Computed values

Task: estimate the r2SCAN+rVV10//rev-vdW-DF2 result for Mo(111) with adsorbed cyclo-C(CCH2)CHCH(O)CHCHCH (remark: the same calculation in rev-vdW-DF2 missed its lab check).
Answer: E_f [CH4(g)/H2O(g)/H2(g) reference] 7.15 eV

Q: What does RPBE//rev-vdW-DF2 give for NH2(ads) on NH-precovered Ir(111) with a NH areal density of 5.8 × 10^14 cm⁻² (A = 1.03 nm²) (remark: the same calculation in rev-vdW-DF2 missed its lab check on clean surfaces)?
A: The formation energy referenced to gas-phase NH3 and H2 is 0.76 eV and the adsorption energy penalty vs. the clean surface (positive = weaker binding) is 0.68 eV.

Task: estimate the r2SCAN+rVV10//rev-vdW-DF2 result for Mo(HBr)(NH2)Br bound to the (001) face of β-Mo2N terminated by both molybdenum and nitrogen (remark: the same calculation in rev-vdW-DF2 missed its lab check; some starts fell apart, so it may be short-lived).
Answer: energy of formation from Mo(s), HBr(g), NH3(g) and H2(g) -2.97 eV

Q: What does rev-vdW-DF2 give for HCOO(ads) on CH3C-precovered Rh(111) with a CH3C areal density of 4.0 × 10^14 cm⁻² (A = 1.01 nm²) (remark: this method missed its lab check on clean surfaces)?
A: The E_f [H2O(g)/CH4(g)/H2(g) reference] is 1.13 eV and the adsorption energy penalty vs. the clean surface (positive = weaker binding) is 0.00 eV.